Q: What does PBE+D3(BJ) give for ZrCl4 (space group P2/c)?
A: The shortest center-to-vertex distance in the Cl coordination polyhedron is 2.325 Å and the distance from chlorine to the furthest atom in its first coordination sphere is 2.678 Å.